Computed values

rhombohedral Bi2Se3 (R-3m, #166), Pt at the Bi position; HSE06; nearest-neighbour Pt–Se distance, charge state +1 2.52 angstrom; Pt off-site displacement, q = +1 0.33 angstrom; nearest-neighbour Pt–Se distance, charge state -1 2.48 angstrom; Pt off-site displacement, q = -1 0.32 angstrom